{"formula": "paraelectric CsH2PO4", "case": "neutral Cs vacancy, supercell size: 32 atoms", "xc": "DFT (LDA)", "cell spin magnetic moment [Bohr magnetons]": 1, "largest local spin magnetic moment μ_spin [Bohr magnetons]": 0.090}
{"formula": "Ga5AlAs6", "sg": "R3", "case": "neutral Al vacancy, supercell size: 48 atoms", "xc": "DFT (r2SCAN)", "remark": "doubtful: the moment doesn't fit the electron count, so bands are partly filled on this k-mesh", "cell spin magnetic moment [Bohr magnetons]": 1.25, "largest local spin magnetic moment μ_spin [Bohr magnetons]": 0.127}
{"formula": "YVO4", "sg": "I41/amd", "case": "neutral Y vacancy, 36-atom cell", "xc": "PBEsol+U", "cell spin magnetic moment [Bohr magnetons]": 3, "largest local spin magnetic moment μ_spin [Bohr magnetons]": 0.355}
{"formula": "MoSSe", "sg": "P-3m1", "case": "neutral Se vacancy, 24-atom cell", "xc": "PBE+D3(BJ)", "remark": "doubtful", "cell spin magnetic moment [Bohr magnetons]": 0.124, "largest local spin magnetic moment μ_spin [Bohr magnetons]": 0.039}
{"formula": "YScSiO5", "sg": "C2", "case": "Cl substituting for O (site 3 of 10), 1 in 20", "xc": "DFT (LDA)", "cell spin magnetic moment [Bohr magnetons]": 1, "largest local spin magnetic moment μ_spin [Bohr magnetons]": 0.347}
{"formula": "ilmenite-type MgGeO3", "sg": "R-3", "case": "neutral Mg vacancy, supercell size: 40 atoms", "xc": "LAK", "cell spin magnetic moment [Bohr magnetons]": 2, "largest local spin magnetic moment μ_spin [Bohr magnetons]": 0.307}
{"formula": "Li2TaNbO6", "sg": "R3", "case": "neutral Ta vacancy, supercell size: 40 atoms", "xc": "DFT-PBEsol", "cell spin magnetic moment [Bohr magnetons]": 5, "largest local spin magnetic moment μ_spin [Bohr magnetons]": 0.827}
{"formula": "SbPO4", "sg": "P2_1/m", "case": "Ge at the P position, substituted fraction x = 1/4", "xc": "PBE+D3(BJ)", "remark": "doubtful", "cell spin magnetic moment [Bohr magnetons]": 0.333, "largest local spin magnetic moment μ_spin [Bohr magnetons]": 0.059}
{"formula": "AgCrSe2", "sg": "R3m", "case": "neutral F in an interstitial position, (0001)-oriented, in-plane biaxial strain of +1%, supercell size 28 atoms", "xc": "DFT-PBE", "cell spin magnetic moment [Bohr magnetons]": 20, "largest local spin magnetic moment μ_spin [Bohr magnetons]": 2.801}
{"formula": "orthorhombic La2Ti2O7", "sg": "Cmc2_1", "case": "vanadium at the Ti position (site 2 of 2), substituted fraction x = 1/8", "xc": "AM05", "cell spin magnetic moment [Bohr magnetons]": 1, "largest local spin magnetic moment μ_spin [Bohr magnetons]": 0.828}
{"formula": "H4NF", "sg": "P6_3mc", "case": "C at the N position, substituted fraction x = 1/6", "xc": "LAK", "cell spin magnetic moment [Bohr magnetons]": 1, "largest local spin magnetic moment μ_spin [Bohr magnetons]": 0.404}
{"formula": "alpha-Ga2O3", "case": "N at the O position, 16.7% N substitution", "xc": "DFT-PBEsol", "cell spin magnetic moment [Bohr magnetons]": 1, "largest local spin magnetic moment μ_spin [Bohr magnetons]": 0.552}
{"formula": "K5Cl4Br", "sg": "R-3m", "case": "Sr at the K position (site 2 of 3), 20% Sr substitution", "xc": "PBE+D2", "remark": "doubtful", "cell spin magnetic moment [Bohr magnetons]": 0.019, "largest local spin magnetic moment μ_spin [Bohr magnetons]": 0.006}
{"formula": "SnPtS4", "sg": "P-3m1", "case": "Sb at the Pt position, substituted fraction x = 1/4", "xc": "DFT (LDA)", "remark": "doubtful", "cell spin magnetic moment [Bohr magnetons]": 0.169, "largest local spin magnetic moment μ_spin [Bohr magnetons]": 0.017}
{"formula": "InGaSeTe", "sg": "P-6m2", "case": "Sn substituting for Ga, under -0.5% of biaxial strain in the (0001) plane (on the ordered crystal's own axes), 1 in 8", "xc": "PBE0", "remark": "doubtful", "cell spin magnetic moment [Bohr magnetons]": 0.000, "largest local spin magnetic moment μ_spin [Bohr magnetons]": 0.000}
{"formula": "Si2GeO6", "sg": "C2", "case": "Ag at the Ge position, substituted fraction x = 1/4", "xc": "PBE+D3", "cell spin magnetic moment [Bohr magnetons]": 1, "largest local spin magnetic moment μ_spin [Bohr magnetons]": 0.180}
{"formula": "TiSiC2", "sg": "R3m", "case": "N at the C position (next to 1 Si and 3 Ti), 6.25% N substitution", "xc": "DFT-PBEsol", "remark": "doubtful", "cell spin magnetic moment [Bohr magnetons]": 0.363, "largest local spin magnetic moment μ_spin [Bohr magnetons]": 0.031}
{"formula": "CdCaO2", "sg": "P-4m2", "case": "neutral Ca vacancy, supercell size: 32 atoms", "xc": "revTPSS", "cell spin magnetic moment [Bohr magnetons]": 2, "largest local spin magnetic moment μ_spin [Bohr magnetons]": 0.299}
{"formula": "MnBi2Se2Te2", "sg": "R-3m", "case": "neutral Se vacancy, supercell size: 28 atoms", "xc": "DFT (LDA)", "cell spin magnetic moment [Bohr magnetons]": 20, "largest local spin magnetic moment μ_spin [Bohr magnetons]": 4.689}
{"formula": "Bi2Te2Se", "case": "neutral Bi-on-Te antisite in a sheet, 35-atom cell", "xc": "DFT-PBE", "cell spin magnetic moment [Bohr magnetons]": 0.999, "largest local spin magnetic moment μ_spin [Bohr magnetons]": 0.091}
{"formula": "InGaAlN3", "sg": "P3m1", "case": "Pb substituting for Ga, 1 in 4", "xc": "SCAN", "remark": "doubtful", "cell spin magnetic moment [Bohr magnetons]": 0.125, "largest local spin magnetic moment μ_spin [Bohr magnetons]": 0.021}
{"formula": "MgZnO2", "sg": "P3m1", "case": "neutral Mg vacancy, (0001)-oriented, in-plane biaxial strain of -1%, supercell size 36 atoms", "xc": "DFT-PBE", "cell spin magnetic moment [Bohr magnetons]": 1.999, "largest local spin magnetic moment μ_spin [Bohr magnetons]": 0.264}
{"formula": "Cs2PbCdCl6", "sg": "P4/mmm", "case": "Se at the Cl position (next to 1 Cd and 1 Pb), substituted fraction x = 1/24", "xc": "DFT-PBE", "cell spin magnetic moment [Bohr magnetons]": 1.002, "largest local spin magnetic moment μ_spin [Bohr magnetons]": 0.503}
{"formula": "NbFeSb", "sg": "F-43m", "case": "Zr substituting for Nb, 25% Zr", "xc": "LAK", "remark": "doubtful", "cell spin magnetic moment [Bohr magnetons]": 1, "largest local spin magnetic moment μ_spin [Bohr magnetons]": 0.981}
{"formula": "Al3As2Sb", "sg": "I-4m2", "case": "Ge at the Al position (next to 4 As), substituted fraction x = 1/15", "xc": "DFT-PBEsol", "remark": "doubtful: the moment doesn't fit the electron count, so bands are partly filled on this k-mesh", "cell spin magnetic moment [Bohr magnetons]": 0.629, "largest local spin magnetic moment μ_spin [Bohr magnetons]": 0.076}
{"formula": "NaLiNb2O6", "sg": "R3", "case": "neutral Nb interstitial, 40-atom cell", "xc": "AM05", "cell spin magnetic moment [Bohr magnetons]": 1, "largest local spin magnetic moment μ_spin [Bohr magnetons]": 0.474}
{"formula": "InGa2AlO6", "sg": "Cm", "case": "neutral Ga vacancy (6-fold site), 30-atom cell", "xc": "RPBE+D3", "cell spin magnetic moment [Bohr magnetons]": 2.999, "largest local spin magnetic moment μ_spin [Bohr magnetons]": 0.541}
{"formula": "LiNbO3", "sg": "C2/m", "case": "Co substituting for Li, 1 in 6", "xc": "DFT-PBEsol", "cell spin magnetic moment [Bohr magnetons]": 2, "largest local spin magnetic moment μ_spin [Bohr magnetons]": 2.031}
{"formula": "arsenopyrite (FeAsS)", "case": "Sn at the As position, substituted fraction x = 1/12", "xc": "DFT-PBEsol", "remark": "doubtful", "cell spin magnetic moment [Bohr magnetons]": 0.469, "largest local spin magnetic moment μ_spin [Bohr magnetons]": 0.148}
{"formula": "MgSnGeO5", "sg": "Amm2", "case": "N at the O position (site 6 of 6), substituted fraction x = 1/30", "xc": "DFT (r2SCAN)", "cell spin magnetic moment [Bohr magnetons]": 1, "largest local spin magnetic moment μ_spin [Bohr magnetons]": 0.670}
{"formula": "SnGe3Si2N8", "sg": "Pm", "case": "vanadium at the Ge position (site 1 of 3), substituted fraction x = 1/6", "xc": "PBEsol+U", "cell spin magnetic moment [Bohr magnetons]": 1.001, "largest local spin magnetic moment μ_spin [Bohr magnetons]": 1.016}
{"formula": "MoSTe", "sg": "P3m1", "case": "N at the S position (site 4 of 4), 25% N substitution", "xc": "PBE0", "remark": "doubtful", "cell spin magnetic moment [Bohr magnetons]": 0.440, "largest local spin magnetic moment μ_spin [Bohr magnetons]": 0.203}